C5FeO5 in C2/c, at 1 GPa / HSE06+D3 / calculated E_g 4.81 eV
Sr4Sb2O in I4mm / SCAN / calculated E_g 1.30 eV
Zn4SbP3Br4 in Cm / PBEsol0 / calculated E_g 1.77 eV
GeSe2 in P21/c / HSE06+D3 / calculated E_g 2.57 eV; vs observed: GeSe2 (amorphous): optical gap 2.18 eV (298 K, Tauc gap)
CrGa in Pm-3m, +0.8% uniaxial strain along [111] / DFT-PBEsol / calculated E_g 0.00 eV
C7H8N4S in P21, -3% biaxial strain in the (001) plane, other dimensions held / RS-DDH / calculated E_g 4.72 eV
zirconium monosulfide in P4/nmm, +1% uniaxial strain along [100] / HSE12s / calculated E_g 0.00 eV; vs observed: unstrained ZrS (NaCl type, Fm-3m): band gap 0 eV (a metal, no gap)
Co5Ni2 in C2/m / WC / calculated E_g 0.00 eV
Ac2Sc4O8IBr in I4/mmm / DFT-PBEsol / calculated E_g 1.62 eV
Ta2WPtSe8 in P-6m2 / rev-vdW-DF2 / calculated E_g 0.00 eV
Cu2InBTe4 in I-4 / evGW0@r2SCAN / calculated E_g 1.37 eV
Mg3Y4Sn in R-3m, -2.4% uniaxial strain along [11-20] / r2SCAN-L / calculated E_g 0.00 eV
Nb2VCr in P4/mmm, on the lattice of Nb2VMo / hybrid DFT (HSE06) / calculated E_g 0.00 eV
Ga3B5N6Sb2 in Pm / optPBE-vdW / calculated E_g 0.00 eV
HfFeNi6 in P4/mmm, +2% uniaxial strain along [001], other dimensions held / OFR2 / calculated E_g 0.00 eV
ordered Cd0.5Zn0.5O in Pmmm, at 8 GPa / HSE06+D3 / calculated E_g 1.37 eV
ordered Ca2IrCoAl0.5Ga0.5 in C2 / hybrid DFT (HSE06) / calculated E_g 0.00 eV
TaFeCo4 in F-43m, on the lattice of HfFeCo4 / PBEsol+DMFT / calculated E_g 0.00 eV
lead barysilite (Pb3Si2O7) / SCAN0 / calculated E_g 4.44 eV
ordered TaSnS3.5Se0.5 in P3m1, at 0.5 GPa / HSE06+D3(BJ) / calculated E_g 0.00 eV
PWO in I41/amd / hybrid DFT (HSE06) / calculated E_g 4.88 eV; vs observed: PbWO4 (scheelite, I41/a): band gap 3.9 eV
GeBi3O7 in C2221, on the lattice of SnBi3O7 / DFT (r2SCAN) / calculated E_g 0.00 eV
Pd2AuTe6 in P-31m / DFT (LDA) / calculated E_g 0.00 eV
Na2Ba2UO2S4 in P-1, +3.6% uniaxial strain along [001] / hybrid DFT (HSE06) / calculated E_g 2.67 eV